* hexagonal ordered Mg$_{0.75}$Zn$_{0.25}$O (space group P$\bar{6}$m2), under 3 GPa: PBEsol theoretical band gap 2.40 eV
* orthorhombic TiNbSi$_{4}$C$_{6}$ (space group Pmm2): r2SCAN theoretical band gap 0.00 eV